First-principles data

Formula & Space group & System & Functional & Result \\
\hline
rhombohedral ordered CdS$_{0.5}$Te$_{0.5}$ & R$\bar{3}$m & - & PBE & density of states within about 0.2 eV of the Fermi energy 0.255 states/eV per atom; average Fermi velocity 4.710 10⁵ m/s \\
CaNi2 & Fd-3m & on the lattice of CaPd2 & PBE & density of states within about 0.2 eV of the Fermi energy 1.086 states/eV per atom; degree of spin polarisation around E$_{F}$ -22.90 %; maximum atom-resolved spin moment 0.183 μB \\
B2 ScRu & Pm-3m & - & AM05 & density of states within about 0.2 eV of the Fermi energy 0.907 states/eV per atom; average Fermi velocity 5.270 10⁵ m/s \\
shandite-type Sn$_{2}$Ni$_{3}$S$_{2}$ & R$\bar{3}$m & - & PW91 & density of states within about 0.2 eV of the Fermi energy 0.555 states/eV per atom \\